Computed values

compound  space group  method  result
Nb5Se2S2  C2/m, No. 12  DFT-r2SCAN  elastic constant C44 80.0 GPa; elastic constant C55 39.4 GPa; elastic constant C66 81.0 GPa; elastic constant C15 -13.0 GPa; elastic constant C25 -1.9 GPa; elastic constant C35 31.1 GPa
CH3O3PPb  R-3, No. 148  r²SCAN+rVV10  avg. Bader charge (Pb) 1.49 e; avg. Bader charge (H) 0.04 e; avg. Bader charge (C) -0.71 e; avg. Bader charge (P) 3.68 e; avg. Bader charge (O) -1.52 e